DFT results

[r2SCAN+rVV10] alpha-cristobalite SiO2 (101) surface carrying 4.9 × 10¹⁴ single silanols/cm², band of the skeletal bend at CH bonded to two C and Hf (mixed with the bend of CH bonded to two C and Hf; skeletal bend at Hf bonded to five C and three O; the higher in wavenumber of 2 such; 2 modes per cell) at the reacting site after the step O-Hf(C5H5)(NMe2)(OH)* + H2O → O-Hf(C5H5)(OH)2* + HNMe2 (earlier: HfCp(NMe2)3 binds at O-H and loses NMe2 as HNMe2, then H2O replaces the grafted group's NMe2 with OH, releasing HNMe2), 1.6 nm² supercell (remark: not checked against measurements; the product may have lower forms): infrared intensity (per cell, field normal to the surface) = 0.0 km/mol